SevenNet-0 (machine-learned potential) gives AlFeMnW [No. 216] (+2% (001) biaxial strain) an energy relative to the unstrained cell of 6.013 meV/atom and a mean in-plane stress, positive in tension of 4.066 GPa.
rSCAN predicts that CdPb2HgSTe3 [Pm] (remark: doubtful: the cell and its end members may not have kept one structure) has an energy of mixing from Cd3HgSTe3 and Pb3HgSTe3 in the Pm structure of 29.95 meV/atom.
PBEsol0 gives Cs4Cu3AgPo4 [I-42m] (remark: doubtful: it includes the strain energy of another functional's geometry) an energy of mixing from CsAgPo and CsCuPo in the P4/nmm structure of 5.195 meV/atom.
PET-MAD-S 1.6 (machine-learned potential) gives Cs$_{3}$FrCl$_{4}$ [No. 65] (remark: without LO-TO splitting) a highest zone-center phonon of 120 cm-1.
PBEsol+DMFT gives CrZr$_{5}$ [No. 65] a largest lasting moment of a d shell in the paramagnet of 2.722 μB and a largest instantaneous moment of a d shell of 3.197 μB.
DFT-LDA predicts that InCu$_{2}$AgS$_{4}$ [No. 121] (remark: doubtful: it includes the strain energy of another functional's geometry) has a formation energy of -0.40 eV/atom.
hybrid DFT (HSE06) predicts that InCsS$_{2}$ [No. 119] has a lowest optical phonon at the zone centre (negative if imaginary) of 55.44 cm⁻¹.
hybrid DFT (HSE06) gives IrSr$_{2}$O$_{3}$ [No. 71] a lowest optical phonon at the zone centre (negative if imaginary) of 112.8 cm⁻¹.
DFT (r2SCAN) gives Al$_{3}$GaHf$_{2}$ [No. 166] (remark: doubtful) a resistivity at 300 K of 28.0 μΩ cm.
DFT (r2SCAN) gives Ga$_{7}$Hf [No. 225] a formation energy of -0.07 eV/atom.
MACE-MPA-0 (machine-learned potential) gives NiIrMo$_{2}$ [No. 65] a volume of 14.1 Å³/atom.
hybrid DFT (HSE06) predicts that VRh [P2/m] (-1% biaxial strain in the (001) plane) has a lowest optical phonon at the zone centre (negative if imaginary) of 129.0 cm⁻¹.
BEEF-vdW predicts that Lu2SnN [R-3m] has a volume of 19.5 Å³/atom.
SCAN+rVV10 predicts that ZnPdRhLi [No. 216] has a density of states within about 0.2 eV of the Fermi level of 0.484 states/eV per atom and a mean Fermi velocity of 6.111 10⁵ m/s.
DFT (r2SCAN) gives Al$_{2}$Cs$_{2}$As$_{2}$S [No. 12] a formation energy of -0.97 eV/atom.
DFT-LDA predicts that Ga$_{2}$CaS$_{2}$Te$_{2}$ [No. 5] has a theoretical band gap of 1.76 eV.
OFR2 gives Ti6PdPt [Pm-3] (+2.25% biaxial strain in the (110) plane) a theoretical band gap of 0.00 eV.
HLE17 gives CdN6 [C2] a theoretical smallest direct gap of 2.748 eV.
PET-MAD-S 1.6 (machine-learned potential) gives trigonal CsNaSeF6 [P312, No. 149] (-1% biaxial strain in the (0001) plane) a volume of 19.9 Å³/atom.
DFT (r2SCAN) gives CaNiAsN [P4/nmm] a resistivity from phonons at 300 K (in the basal plane) of 29.58 μΩ cm, a resistivity from phonons at 300 K (along c) of 147.5 μΩ cm, an electron-phonon coupling constant λ of 0.358 and an electrons' mean free path at 300 K of 4.860 nm.
DFT (r2SCAN) predicts that Al$_{4}$P$_{3}$As [No. 160] (-0.5% (0001) biaxial strain) has a strain normal to the (0001) plane of 0.253 %.
r2SCAN+D3(BJ)-ATM gives IrLiTe$_{2}$ [No. 164] (remark: doubtful: the gap is so narrow that the bands may be inverted) a hole mass (harmonic mean over directions) of 0.317 m_e.
DFT (PBEsol) predicts that Sn$_{2}$CdPb$_{3}$S$_{6}$ [No. 12] (remark: doubtful: the gap is so narrow that the bands may be inverted) has a hole mass (harmonic mean over directions) of 0.175 m_e.
PBEsol+DMFT gives NaBTiO$_{4}$ [No. 82] a largest lasting moment of a d shell in the paramagnet of 0.005 μB and a largest instantaneous moment of a d shell of 1.215 μB.